DFT results

Formula  System  Method  Remark  Result
amorphous In-Ga-Zn oxide (In:Ga:Zn = 2:1:3)  O atom (bonded to 1 In and 3 Zn; 2.95 Å from the defect) at interstitial H (charge -1; as H on metal; nearest metals Zn at 1.7 Å, Zn at 1.7 Å, Zn at 2.5 Å, Zn at 2.7 Å and In at 3.0 Å)  HSE06 on r2SCAN geometries  such values missed their lab check; a learned potential made the glass; usually not the lowest form at this charge; includes a lasting rearrangement of the glass  quadrupole coupling C_Q of ¹⁷O 3.39 MHz
amorphous InGaO_x (In/Ga = 1/5)  O atom (bonded to 3 Ga; 2.60 Å from the defect) at an O vacancy holding one H (charge -1; as H on metal; the missing O was bonded to 3 Ga; nearest metals Ga at 1.4 Å, Ga at 1.9 Å, Ga at 2.0 Å, Ga at 3.2 Å and Ga at 3.5 Å)  HSE06 on r2SCAN geometries  such values missed their lab check; a learned potential made the glass; metals trap two of the electrons, and in HSE06 such forms are almost never as stable as charge +1  quadrupole coupling C_Q of ¹⁷O 4.17 MHz
amorphous GaZnO_x (Ga/Zn = 5/1)  O atom (bonded to 3 Ga at 1.84 to 1.93 Å), melt-quench model no. 8, without defects  HSE06 on r2SCAN geometries  such values missed their lab check; a learned potential made the glass  quadrupole coupling C_Q of ¹⁷O 4.93 MHz
non-crystalline Ga2O3  O atom (bonded to 3 Ga; 2.38 Å from the defect) at an O vacancy holding one H (charge -1; as H on metal; the missing O was bonded to 3 Ga; nearest metals Ga at 1.5 Å, Ga at 1.7 Å, Ga at 2.0 Å, Ga at 3.1 Å and Ga at 3.3 Å)  r2SCAN meta-GGA  such values missed their lab check; a learned potential made the glass; metals trap two of the electrons  quadrupole coupling C_Q of ¹⁷O 5.48 MHz; field-gradient asymmetry η 0.46
amorphous 3:1:1 indium-gallium-zinc oxide  O atom (bonded to 1 In, 1 Ga and 1 Zn at 1.82 to 2.09 Å) (the lower in coupling of 2 such), melt-quench model no. 8, without defects  r2SCAN meta-GGA  such values missed their lab check; a learned potential made the glass  quadrupole coupling C_Q of ¹⁷O -3.69 MHz; field-gradient asymmetry η 0.56
amorphous 1:2:1 indium-gallium-zinc oxide  O atom (bonded to 3 Ga; 3.26 Å from the defect) at interstitial H (charge -1; as a hydroxyl; nearest metals Ga at 2.4 Å, Ga at 2.5 Å, In at 3.1 Å, Ga at 3.3 Å and Ga at 3.3 Å)  HSE06 on r2SCAN geometries  such values missed their lab check; a learned potential made the glass; metals trap two of the electrons, and in HSE06 such forms are almost never as stable as charge +1; includes a lasting rearrangement of the glass  quadrupole coupling C_Q of ¹⁷O 6.12 MHz
amorphous In-Ga-Zn oxide (In:Ga:Zn = 5:1:3)  O atom (bonded to 3 In and 1 Zn; 2.94 Å from the defect) at an O vacancy (charge +2; the missing O was bonded to 3 In and 1 Zn; nearest metals Zn at 2.2 Å, In at 2.4 Å, In at 2.5 Å, In at 2.6 Å and In at 3.0 Å)  LAK on r2SCAN geometries  such values missed their lab check; a learned potential made the glass; the sign means little, as η is near 1  quadrupole coupling C_Q of ¹⁷O -1.62 MHz
amorphous 2:3:1 indium-gallium-zinc oxide  O atom (bonded to 1 In, 1 Ga and 1 Zn at 1.84 to 2.07 Å), melt-quench model no. 8, without defects  HSE06 on r2SCAN geometries  such values missed their lab check; a learned potential made the glass  quadrupole coupling C_Q of ¹⁷O 5.86 MHz
amorphous In-Ga-Zn oxide (In:Ga:Zn = 1:1:2)  O atom (bonded to 4 In at 2.07 to 2.47 Å), defect-free, quenched sample 7  r2SCAN meta-GGA  such values missed their lab check; a learned potential made the glass  quadrupole coupling C_Q of ¹⁷O -4.05 MHz; field-gradient asymmetry η 0.64
amorphous GaZnO_x (Ga/Zn = 1/2)  O atom (bonded to 4 Zn at 1.93 to 2.04 Å), melt-quench model no. 5, without defects  r2SCAN meta-GGA  such values missed their lab check; a learned potential made the glass  quadrupole coupling C_Q of ¹⁷O 3.41 MHz; field-gradient asymmetry η 0.48
amorphous 2:1:2 indium-gallium-zinc oxide  O atom (bonded to 3 In and 1 Ga; 3.29 Å from the defect) at an O vacancy (charge 0; the missing O was bonded to 2 In and 1 Ga; nearest metals In at 1.5 Å, In at 2.0 Å, Ga at 2.1 Å, Ga at 3.2 Å and Zn at 3.4 Å)  LAK on r2SCAN geometries  such values missed their lab check; a learned potential made the glass  quadrupole coupling C_Q of ¹⁷O 3.00 MHz
amorphous In-Ga oxide (In:Ga = 1:2)  O atom (bonded to 1 In and 2 Ga at 1.85 to 2.45 Å), defect-free, quenched sample 8  HSE06 on r2SCAN geometries  such values missed their lab check; a learned potential made the glass  quadrupole coupling C_Q of ¹⁷O 4.63 MHz